[r²SCAN] TiMnTe4 in P-3m1, Sb dopant on a Te site (next to 3 Ti), substitution level 1/16: density of states N(E) averaged over approximately EF ± 0.4 eV = 0.447 states/eV per atom, near-EF spin polarization = 37.74 %, M_tot per cell = 12.04 μB, largest local magnetic moment (spin contribution) = 3.655 μB
[r²SCAN] FePdNi2N in P4/mmm, Zn dopant on a Fe site, substitution level 1/6: energy of substitution = 0.16 eV
[PBEsol] ZrPtZn in P-62m: elastic Debye temperature θD = 276.6 K
[HSE06+D3] BiRhBr6 in C2, atomically thin sheet, 2-layer stack: energy of cleavage = 0.14 J m-2